Compound & Symmetry & System & Theory & Remark & Result & observed \\
\hline
omega-WB$_{2}$ & - & $\mathrm{Se_{B}}$ (site 3 of 3), 1 in 32 & HSE & - & near-Fermi-level density of states (DOS, window half-width ≈ 0.4 eV) 0.213 states/eV per atom & - \\
CoPt3 & Pm-3m & Mo substituting for Pt, 1 in 24 & r²SCAN & doubtful & near-Fermi-level density of states (DOS, window half-width ≈ 0.4 eV) 0.769 states/eV per atom; spin polarisation near the Fermi level -27.46 %; total magnetic moment per cell 20.59 Bohr magnetons; largest local magnetic moment (spin contribution) 2.209 Bohr magnetons & - \\
Sc$_{2}$Pt$_{9}$Ni & P4/mmm, No. 123 & $\mathrm{Ta_{Sc}}$, 1 in 4 & GGA-PBEsol & - & unit-cell parameter a 3.912 angstrom; length of lattice vector c 11.72 angstrom; average bond length at the dopant site (12 nearest neighbors) 2.764 angstrom; relative change in mean atomic volume -0.063 % & - \\
Fe$_{2}$Si (11$\bar{2}$0) surface & P$\bar{3}$m1, No. 164 & 7.8 Å film & GGA-PBEsol & - & magnetic moment per atom 0.9 μB/atom & - \\
B1 ScN & - & $\mathrm{Se_{Sc}}$, 1 in 27 & HSE & - & calculated widest band gap in the vicinity of the Fermi level 1.002 eV; calculated gap between the highest occupied and lowest unoccupied levels 0.000 eV & undoped ScN (Fm-3m): band gap = 0.9 eV \\
Ca$_{3}$Pd$_{2}$Sn$_{3}$ (010) surface & C2/m, No. 12 & 9.2 Å film & r²SCAN & doubtful: the cells may differ in a second way, such as a distortion that only some of them made, so their differences needn't come from the stated change & workfunction 3.0 eV & - \\
Sc$_{3}$ZnAl$_{2}$ (110) surface & P4/mmm, No. 123 & 9.3 Å film & vdW-DF3-opt2 & doubtful: the cells may differ in a second way, such as a distortion that only some of them made, so their differences needn't come from the stated change & workfunction 3.9 eV & - \\
Zr3Ni2Si4 & C2/m & neutral Zr vacancy (12-fold site), 27-atom cell, from the pure elements & r²SCAN & - & energy of formation 4.1 eV & - \\
Mo$_{5}$Ag & P2/m, No. 10 & - & EAM (force field) & without LO-TO splitting & highest-frequency Γ mode without LO–TO splitting 271 cm⁻¹ & - \\
BaMg2AuZn & I4mm & neutral Ba vacancy, 25-atom cell & GGA-PBEsol & - & near-Fermi-level density of states (DOS, window half-width ≈ 0.4 eV) 0.618 states/eV per atom & - \\
Tb$_{2}$Co$_{2}$I & P6$_{3}$/mmc, No. 194 & - & r²SCAN & - & near-Fermi-level density of states (DOS, window half-width ≈ 0.4 eV) 1.532 states/eV per atom; spin polarisation near the Fermi level -67.76 %; largest local magnetic moment (spin contribution) 5.796 Bohr magnetons & - \\
Cu2HgI4 & P-42m & Ga substituting for Hg, 1 in 4 & GGA-PBEsol & doubtful & total magnetic moment per cell 0.481 Bohr magnetons; largest local magnetic moment (spin contribution) 0.107 Bohr magnetons & - \\